CsNaPH (space group P3m1)
functional: r²SCAN+D3(BJ)
remark: doubtful: it includes the strain energy of another functional's geometry
ΔE_f: -0.46 eV per atom

Hf2TiSnS8 (space group C2/m), sheet, 1 layer
functional: rVV10
ΔE_f: -1.21 eV per atom

Rb2PdBrCl2I (space group Amm2)
functional: PET-MAD-S 1.6+D3(BJ) (machine-learned potential)
ΔE_f: -1.55 eV per atom

K3H2F (space group Immm)
functional: LDA
remark: doubtful: it includes the strain energy of another functional's geometry
ΔE_f: -1.27 eV per atom

Na2CdSiSe3S (space group Cm)
functional: AM05
ΔE_f: -0.84 eV per atom

Sc4Al2As5Se (space group P1)
functional: r2SCAN
ΔE_f: -1.16 eV per atom

K3NbO2S2 (space group Fmm2)
functional: HSE06
ΔE_f: -1.85 eV per atom

Ba2Sr3Ca4 (space group C2/m)
functional: r2SCAN
ΔE_f: 0.03 eV per atom

BeCu3Se2Te2 (space group C2)
functional: HSE06
remark: doubtful: it includes the strain energy of another functional's geometry
ΔE_f: -0.21 eV per atom

Hg3STe2 (space group Cmc21)
functional: SG4
remark: doubtful: it includes the strain energy of another functional's geometry
ΔE_f: -0.11 eV per atom

SrCa2Au3 (space group P4/mmm)
functional: MS1
remark: doubtful: it includes the strain energy of another functional's geometry
ΔE_f: -0.75 eV per atom

Zr2Ir3In2 (space group R-3m)
functional: HSE06
ΔE_f: -0.80 eV per atom

ZrFe2OsB2 (space group Cmmm)
functional: RPA@PBEsol
remark: doubtful: it includes the strain energy of another functional's geometry
ΔE_f: -0.39 eV per atom

Sn2Ge4Te3S3 (space group Pm)
functional: PBEsol
ΔE_f: -0.19 eV per atom

TaRuSi (space group Pnma)
functional: BEEF-vdW
remark: doubtful: it includes the strain energy of another functional's geometry
ΔE_f: -0.65 eV per atom

HfV2SnS8 (space group Pm), sheet, 1 layer
functional: r²SCAN+D3(BJ)
ΔE_f: -1.03 eV per atom